DFT results

Crystal & Symmetry & System & Functional & Ionization potential (IP) [eV] \\
\hline
PdRb2SSe (100) & Cmc2_1 & 3.7 Å thick layer & DFT-HSE06 & 3.28 \\
MnMgF4 (001) & C2/c & 3.6 Å thick layer & HISS & 8.74 \\